| Formula | Symmetry | Case | Method | Remark | Result |
|---|---|---|---|---|---|
| perovskite SrHfO3 with 1 Mg for Hf and 2 La for Sr in 8 formula units | - | lowest arrangement found, stress-free, space group P1, pseudocubic axes a ≤ b ≤ c | DFT-LDA | the same calculation in PBEsol on the r2SCAN+rVV10 structure missed its lab check | aa component of the electronic dielectric tensor 4.46; bb component of the electronic dielectric tensor 4.53; ε$_{∞}$ along c 4.52 |
| Al(N(CH$_{3}$)$_{2}$)Cl$_{2}$ adspecies on the (110) surface of Al/Ni-terminated NiAl | - | - | detailed balance with unit sticking on RPBE//rev-vdW-DF2 | the same calculation in rev-vdW-DF2 missed its lab check on binding energies | log10 k$_{des}$ (s⁻¹) at 200 °C 9.2; log10 k$_{des}$ (s⁻¹) at 300 °C 10.7; log10 k$_{des}$ (s⁻¹) at 400 °C 11.7 |
| RhAl | Pm$\bar{3}$m | freestanding 1.94-nm-thick (100)-oriented thin film, 13 atomic layers, Al-terminated on both sides, T = 300 K, transport along [011] | RPBE on rescaled r2SCAN geometries | not checked against measurements | ballistic-limit G/W (chemical potential shift Δμ = -0.2 eV) 11.2 G₀/nm; ballistic-limit G/W (chemical potential shift Δμ = -0.1 eV) 12.4 G₀/nm; ballistic-limit G/W (chemical potential shift Δμ = +0.1 eV) 15.5 G₀/nm; ballistic-limit G/W (chemical potential shift Δμ = +0.2 eV) 17.5 G₀/nm |
| hydroxylated (0001) surface of α-Al$_{2}$O$_{3}$ with a bridging OH density of 15.3 nm⁻² | - | O atom (in a molecule with no bond to the surface; bonded to C; accepting 2 H bonds from O) of intact adsorbed acetylacetone (enol), surface coverage 0.73 nm⁻² | r2SCAN ΔSCF on r2SCAN+rVV10 geometries | - | initial-state contribution to the O 1s core-level shift relative to the substrate peak 2.06 eV |
| a free-standing (111) film of 5 cation layers cut from polar orthorhombic (Pca21) ZrO2 | - | polar axis c, with 2 × (F⁻ added on the positive face and O replaced by F on the negative face) per 46 Å² cell | r2SCAN+rVV10 | not checked against measurements | cation layer 1–2 spacing (numbering from the +P face) 2.943 Å; cation layer 2–3 spacing (numbering from the +P face) 2.891 Å; cation layer 3–4 spacing (numbering from the +P face) 2.892 Å; cation layer 4–5 spacing (numbering from the +P face) 2.944 Å |
| NbF$_{5}$* + SiCl$_{3}$* → NbF$_{4}$* + SiCl$_{3}$F* on NbSi$_{2}$(10$\bar{1}$2) (Si termination) | - | - | harmonic transition-state theory on rev-vdW-DF2 | this method missed its lab check on barriers; further bonds break past the saddle | log10 of the forward rate constant in s⁻¹ at 200 °C, per site at unit coverages 6.7; log10 of the forward rate constant in s⁻¹ at 300 °C, per site at unit coverages 7.8; log10 of the forward rate constant in s⁻¹ at 400 °C, per site at unit coverages 8.6; log10 of the reverse rate constant in s⁻¹ at 300 °C, per site at unit coverages 5.5 |
| reaction intermediate of SiF$_{4}$ + Al(CH$_{3}$)$_{2}$Cl → SiClF$_{3}$ + Al(CH$_{3}$)$_{2}$F (ligand exchange, gas phase) | - | spin singlet, original and newly formed bonds coexisting | PW6B95-D3(BJ)//ωB97X-D3(BJ) | not checked against measurements | enthalpy minus the summed enthalpies of the isolated reactants, all at 298 K 6.5 kJ mol⁻¹ |
| Ru(CH3C(O)CHC(CH2)O)(acac)2 adsorbed on Ru(10-15) | - | acac: acetylacetonate | rev-vdW-DF2 | - | q$_{ads}$ (Bader) -1.75 e; ΔΦ (after minus before adsorption) at one adsorbate per 1.69 nm² -0.73 eV; highest harmonic vibrational frequency of the adsorbate 3099 1/cm |